DFT results

CuAlGaS3Br (space group Cm), +1.5% shear strain between [001] and [010]; AM05; calculated smallest direct gap 1.199 eV